Simulation summary

Within r²SCAN, the (011) ScSbO4 surface (P2_1/c, no. 14) is found to have a specific surface energy of 1.19 J/m².
Within r2SCAN+rVV10, the (102) surface of ZnGeN2 (I-42d) is found to have a specific surface energy of 2.26 J/m².
Within r²SCAN, the (010) ordered Y2Ge0.5Si1.5O7 surface (Pm, no. 6) is found to have a specific surface energy of 1.88 J/m².
Within PBEsol, the (102) surface of RuIr2ZnGa2Ge2 (Pnn2) (remark: may be polar) is found to have a specific surface energy of 1.89 J/m².
Within r2SCAN+rVV10, the (10-14) surface of CoIr2SeS3 (R-3m) is found to have a specific surface energy of 1.44 J/m².
the (031) Ir3Ge2Te surface (Pnma, no. 62) was studied in r2SCAN+rVV10, where its specific surface energy equals 1.35 J/m².
Within r²SCAN, the (112) Be2SiC2 surface (P-4m2, no. 115) is found to have a specific surface energy of 1.96 J/m².
the (111) type-II clathrate silicon surface was studied in r²SCAN, where its specific surface energy equals 1.11 J/m². When Si (phase not stated) is measured, the surface energy is 1.24 J/m² (single crystal, (111) face, 77 K, in liquid N2, cleavage).
The (331) surface of Ta4ZnGaC (F-43m) was studied in r²SCAN, where its specific surface energy equals 2.62 J/m².
Within r2SCAN+rVV10, the (011) In2CsSbAs surface (Pnma, no. 62) is found to have a specific surface energy of 0.44 J/m².
the (10-12) AuHf2C surface (P6_3/mmc, no. 194) was studied in r²SCAN, where its specific surface energy equals 1.90 J/m².
Within r²SCAN, the (0001) AlDyB4 surface (P6/mmm, no. 191) is found to have a specific surface energy of 2.34 J/m².
The (530) facet of difluorochloronium hexafluoroarsenate ((ClF2)(AsF6)) (C2/c, no. 15) was studied in r2SCAN+rVV10 (remark: perhaps lowered by a distortion), where its specific surface energy equals 0.14 J/m².
Within r2SCAN+rVV10, the (110) Sn4CaTe5 surface (I4/m, no. 87) is found to have a specific surface energy of 0.39 J/m².
the (100) RuLa3N4S surface (Pnma, no. 62) was studied in r²SCAN (remark: may be polar), where its specific surface energy equals 0.96 J/m².
the (112) Ir3Ge surface (I4/mcm, no. 140) was studied in r²SCAN, where its specific surface energy equals 2.44 J/m².